First-principles data

- clean Ta(110), Ge atom (in GeH; bonded to H, and to 4 Ta of the surface) of reacted GeH4 (split into GeH (on Ta) and 3 × H (on Ta)), adsorption density 0.81 nm⁻²: RPBE ΔSCF on r²SCAN+rVV10 geometries (remark: its lab check passed, but had no case like this; a 3p hole stands in for the 3d one; other products may be lower) binding energy of the Ge 3d5/2 photoemission line (zero at the Fermi level, calibrated using one measured line) 28.25 eV
- H–Ge(100)(2×1) with one Ge–H bond per dimer atom, surface Ge atom (bonded to 3 Ge, and to Zr of the adsorbate; 0.3 Å above the adsorbate-free surface's top heavy atom) beside the adsorbed product of the step Ge-H* + ZrCp(NMe2)3 → Ge-Zr(C5H5)(NMe2)2* + HNMe2, adsorption density 0.78 nm⁻²: HSE06 ΔSCF on r²SCAN+rVV10 geometries (remark: its lab check passed, but had no case like this; a 3p hole stands in for the 3d one; the product may have lower forms) binding energy E_b of the germanium 3d5/2 level with respect to the vacuum level of the surface without adsorbates (calibrated to one measured line) 33.34 eV, binding energy offset of the germanium 3d5/2 photoemission peak from the substrate's own peak -0.37 eV
- clean Ir(111), Ge atom (bonded to 4 Cl, and to Ir of the surface) of intact adsorbed GeCl4, adsorption density 0.98 nm⁻²: PBEsol ΔSCF on r²SCAN+rVV10 geometries (remark: its lab check passed, but had no case like this; partly dissociated, with a bond stretched by over 18%; a 3p hole stands in for the 3d one; at best metastable, as a reacted form is lower) binding energy of the Ge 3d5/2 photoemission line (zero at the Fermi level, calibrated using one measured line) 30.16 eV
- beta-Si3N4 (0001) (clean surface), Ge atom (in GeH3; bonded to 3 H, and to N of the surface) of reacted GeH4 (split into GeH3 (on N and Si) and H (on Si)), adsorption density 0.67 nm⁻²: r²SCAN ΔSCF on r²SCAN+rVV10 geometries (remark: its lab check passed, but had no case like this; the surface is metastable, as it has a lower form; a 3p hole stands in for the 3d one; other products may be lower) binding energy E_b of the germanium 3d5/2 level with respect to the vacuum level of the surface without adsorbates (calibrated to one measured line) 37.27 eV
- clean Si0.5Ge0.5(100)-p(2×2) with buckled dimers, surface Ge atom (bonded to 3 Si, and to C of the adsorbate; 0.6 Å below the adsorbate-free surface's top heavy atom) beside intact adsorbed CO2, adsorption density 0.82 nm⁻²: r²SCAN ΔSCF on r²SCAN+rVV10 geometries (remark: one random arrangement of the alloy; a 3p hole stands in for the 3d one) binding energy E_b of the germanium 3d5/2 level with respect to the vacuum level of the surface without adsorbates (calibrated to one measured line) 33.96 eV, binding energy offset of the germanium 3d5/2 photoemission peak from the substrate's own peak 0.05 eV, initial-state component of the Ge 3d5/2 binding energy shift with respect to the substrate line -0.06 eV, final-state (screening) contribution to the Ge 3d5/2 binding energy shift from the substrate line 0.11 eV